| Formula | Symmetry | Case | Functional | Remark | Result | experiment |
|---|---|---|---|---|---|---|
| TlInSeTe | Ima2 | +2% biaxial strain in the (010) plane | PBE | - | m_h* (harmonic average over directions) 0.357 m₀; E_strain 3.233 meV atom⁻¹; mean in-plane normal stress in the tension-positive convention 0.760 GPa | - |
| W2Mo2SSe7 | P3m1 | -2.4% biaxial strain in the (0001) plane | GFN1-xTB (tight binding) | - | m_h* (harmonic average over directions) 1.207 m₀; E_strain 12.92 meV atom⁻¹; mean in-plane normal stress in the tension-positive convention -4.721 GPa | - |
| YSc3AlInN6 | Pmm2 | [100] axis strained uniaxially by +0.8% | PBEsol | - | m_h* (harmonic average over directions) 0.451 m₀; E_strain 0.787 meV atom⁻¹; uniaxial normal stress (compression negative) 2.845 GPa | - |
| Ba3ZrSn2O9 | P4/mmm | +2.4% biaxial strain in the (001) plane | PBEsol | doubtful | m_h* (harmonic average over directions) 1.165 m₀ | - |
| Mg2GeSiN4 | Pc | - | revPBE+D3 | - | m_h* (harmonic average over directions) 1.691 m₀ | - |
| Sc2GaAlO6 | Cm | -1% uniaxial strain along [100] | PBEsol | doubtful | m_h* (harmonic average over directions) 3.550 m₀ | - |
| ordered ZrBr2.5Cl1.5 | P1 | ε_biax = +2.4% in the (010) plane | PBE+D3(BJ) | doubtful | m_h* (harmonic average over directions) 1.810 m₀ | - |
| PbCdSe2 | Cm | - | PBE | - | m_h* (harmonic average over directions) 0.683 m₀ | - |
| titanium(IV) oxide | P6422 | ε_biax = -3% in the (0001) plane | LDA | - | m_h* (harmonic average over directions) 1.738 m₀; E_strain 7.067 meV atom⁻¹; mean in-plane normal stress in the tension-positive convention -1.970 GPa | unstrained TiO2 (anatase, I41/amd): hole mass 0.8 m_e (298 K) |
| CSiO4 | I41md | -2.4% uniaxial strain along [110] | mBJ | - | m_h* (harmonic average over directions) 2.422 m₀ | - |
| Cd2Mg6S5Se3 | P3m1 | ε_biax = +3% in the (0001) plane | mBJ | - | m_h* (harmonic average over directions) 0.637 m₀ | - |
| B2NP | R3m | - | rSCAN | - | m_h* (harmonic average over directions) 0.283 m₀ | - |